Simulation summary

## CsKAgSbCl<sub>6</sub> (No. 216)
r2SCAN results
remark: doubtful: it includes the strain energy of another functional's geometry
ΔH<sub>mix</sub> relative to Cs<sub>2</sub>AgSbCl<sub>6</sub> (Fm-3m) and K<sub>2</sub>AgSbCl<sub>6</sub> (Fm-3m): 0.792 meV/atom